Calculated properties

Calculations on PbAgTeF (P4/nmm) with DFT-r2SCAN (remark: doubtful) yield a direction-averaged hole mass m_h (harmonic mean) of 0.697 m₀. With MS0, we obtain for MgLaCo2Sb2 (P-3m1) a D(E) averaged from about 0.2 eV below to about 0.2 eV above E_F of 0.671 states/eV per atom. With HSE06+D3, we obtain for C16H2Br2F10N4 (P-1) (under 2 GPa pressure) a distance from C to its farthest first-shell neighbor of 1.544 angstrom. With LAK, we obtain for Mg7Li (P-6m2) an E_f of -0.01 eV/atom. With PET-OMAD-S (machine-learned potential), we obtain for Zn3N2 (P63/mmc) a second-order elastic constant C44 of 54.94 GPa, a Hill-averaged Poisson ratio of 0.322, a polycrystalline longitudinal elastic wave velocity v_l of 5.924 km/s, a transverse sound velocity v_t of the polycrystalline aggregate of 3.036 km/s and an elastic Debye temperature θ_D of 448.0 K. Calculations on PtAl5 (P-3m1) (fixed NiAl5 cell) with rev-vdW-DF2 yield a D(E) averaged from about 0.2 eV below to about 0.2 eV above E_F of 0.362 states/eV per atom. Calculations on In5Sn3 (P4/mmm) with DFT-HSE06 (remark: doubtful: it relaxed to a cell whose proportions differ from the given one's by over 8%) yield a D(E) averaged from about 0.2 eV below to about 0.2 eV above E_F of 0.365 states/eV per atom, a second-order elastic constant C11 of 37.43 GPa, a second-order elastic constant C12 of 42.97 GPa, a second-order elastic constant C13 of 52.23 GPa, a second-order elastic constant C33 of 24.24 GPa and a second-order elastic constant C44 of 6.04 GPa. With MGGAC, we obtain for Pb2GeBr6 (R-3m) (remark: doubtful) a direction-averaged hole mass m_h (harmonic mean) of 1.994 m₀.